Simulation summary

formula  symmetry  system  method  result
intermetallic FeIr3  Pm-3m  uniaxial strain ε = +1.5% along [110]  PBEsol+DMFT  highest long-lived on-site d-electron moment in the paramagnetic (PM) phase 0.873 μB; maximum short-time (τ = 0) d-shell moment 2.066 μB; mass enhancement factor 1.443
intermetallic Sc4FeAl3  P4/mmm  +0.8% equibiaxial strain in (001)  PBEsol+DMFT  highest long-lived on-site d-electron moment in the paramagnetic (PM) phase 0.237 μB; maximum short-time (τ = 0) d-shell moment 1.696 μB; mass enhancement factor 1.083
GeLaMn2Si  I4mm  +1.5% biaxial strain parallel to (001), zero out-of-plane strain  PBEsol+DMFT  highest long-lived on-site d-electron moment in the paramagnetic (PM) phase 2.266 μB; maximum short-time (τ = 0) d-shell moment 2.833 μB
intermetallic Co4PtNi4  I4/mmm  -  PBEsol+DMFT  highest long-lived on-site d-electron moment in the paramagnetic (PM) phase 1.080 μB; maximum short-time (τ = 0) d-shell moment 1.705 μB; mass enhancement factor 2.503